Task: estimate the AM05 result for cubic Rh7Cd (Fm-3m, #225).
Answer: heat of formation 0.06 eV per atom

Task: estimate the r2SCAN meta-GGA result for rhombohedral Pt6Al (R-3, #148).
Answer: heat of formation -0.26 eV per atom

Task: estimate the DFT (PBEsol) result for tetragonal Ga2Al4P3Sb3 (P-4m2, #115) (P-4m2 ordering, 22% unlike pairs).
Answer: heat of formation -0.24 eV per atom

Task: estimate the r2SCAN meta-GGA result for hexagonal manganese silicon nitride (MnSiN2) (P6_3/mmc, #194) (remark: not the ground state).
Answer: heat of formation -0.31 eV per atom

Task: estimate the r2SCAN meta-GGA result for tetragonal Rb2MgH4 (I4/mmm, #139).
Answer: heat of formation -0.33 eV per atom

Q: What does r2SCAN meta-GGA give for Cu2ZnSnSe3Te (Cm) (remark: doubtful: it includes the strain energy of another functional's geometry)?
A: The heat of formation is -0.41 eV per atom.

Q: What does DFT (PBEsol) give for tetragonal MoNbCN (P4/mmm, #123)?
A: The heat of formation is -0.49 eV per atom.

Q: What does OFR2 give for rhombohedral Pb4CdS4Se (R3m, #160) (remark: doubtful: it includes the strain energy of another functional's geometry)?
A: The heat of formation is -0.64 eV per atom.

Q: What does BEEF-vdW give for Co5Pd2 (C2/m) (remark: doubtful: it includes the strain energy of another functional's geometry)?
A: The heat of formation is 0.10 eV per atom.

Q: What does HSE06 hybrid DFT give for orthorhombic Ga6N3P2As (Pmm2, #25) (remark: doubtful: it includes the strain energy of another functional's geometry)?
A: The heat of formation is -0.28 eV per atom.

Task: estimate the DFT (PBEsol) result for tetragonal niobium(II) sulfide (NbS) (P4/nmm, #129).
Answer: heat of formation -0.91 eV per atom

Task: estimate the SCAN result for monoclinic Mg2Al2MnS6 (C2/m, #12) (remark: doubtful: it includes the strain energy of another functional's geometry).
Answer: heat of formation -1.35 eV per atom

Q: What does DFT (PBEsol) give for LaDyCu2Si2 (P-3m1)?
A: The heat of formation is -0.65 eV per atom.

Q: What does rMS-RPBEl give for SnGeSi (P-3m1) (remark: doubtful: it includes the strain energy of another functional's geometry)?
A: The heat of formation is 0.16 eV per atom.

Task: estimate the r2SCAN meta-GGA result for tetragonal Au3Ag4 (I4/mmm, #139).
Answer: heat of formation -0.03 eV per atom

Q: What does RPA@r2SCAN give for L12 TaIr3?
A: The heat of formation is -0.73 eV per atom.

Q: What does SevenNet-0 (machine-learned potential) give for trigonal CsScCuF6 (P312, #149)?
A: The heat of formation is -2.87 eV per atom.

Task: estimate the HSE06 hybrid DFT result for Cs2RbSbF6 (I4/m) (remark: doubtful: it includes the strain energy of another functional's geometry).
Answer: heat of formation -2.66 eV per atom

Q: What does OFR2 give for trigonal Sr3NbFe2O9 (P-3m1, #164)?
A: The heat of formation is -2.50 eV per atom.

Q: What does DFT-LDA give for monoclinic Ga5AlP4As2 (Cm, #8) (remark: doubtful: it includes the strain energy of another functional's geometry)?
A: The heat of formation is -0.40 eV per atom.

Task: estimate the r2SCAN meta-GGA result for tetragonal Y2Mn3FeSi4 (P-4m2, #115) (remark: doubtful: it includes the strain energy of another functional's geometry).
Answer: heat of formation -0.60 eV per atom

Q: What does PET-MAD-S 1.6 (machine-learned potential) give for tetragonal Tl2MgBr2Cl2 (I4/mmm, #139)?
A: The heat of formation is -1.55 eV per atom.

Task: estimate the HSE06 hybrid DFT result for tetragonal MnCo2Al3 (P4/mmm, #123) (remark: doubtful: the cell isn't fully relaxed).
Answer: heat of formation -0.36 eV per atom

Q: What does MS-PBEl give for hexagonal SrAuBi (P-6m2, #187)?
A: The heat of formation is -0.77 eV per atom.

Task: estimate the MACE-MPA-0 (machine-learned potential) result for tetragonal Ba2OsN2 (I4/mmm, #139).
Answer: heat of formation -0.41 eV per atom

Q: What does r2SCAN meta-GGA give for tetragonal Sr2Pd2GeSi (P4mm, #99)?
A: The heat of formation is -0.67 eV per atom.

Task: estimate the HSE06 hybrid DFT result for orthorhombic MnCoPt6Ni (Fmm2, #42) (remark: doubtful: it includes the strain energy of another functional's geometry).
Answer: heat of formation -0.43 eV per atom

Task: estimate the HSE06 hybrid DFT result for orthorhombic Au6GaBi (Pmm2, #25) (remark: doubtful: it includes the strain energy of another functional's geometry).
Answer: heat of formation 0.00 eV per atom

Q: What does DFT-LDA give for trigonal Ga3Al5N7As (P3m1, #156) (remark: doubtful: it includes the strain energy of another functional's geometry)?
A: The heat of formation is -1.04 eV per atom.

Q: What does r2SCAN meta-GGA give for tetragonal Ag3YGa2Se6 (I-4, #82)?
A: The heat of formation is -0.76 eV per atom.

Task: estimate the DFT (PBEsol) result for cubic Laves phase TiCr2.
Answer: heat of formation -0.12 eV per atom

Task: estimate the DFT (PBEsol) result for Lu8AsP3Sb4 (I4/mmm).
Answer: heat of formation -1.18 eV per atom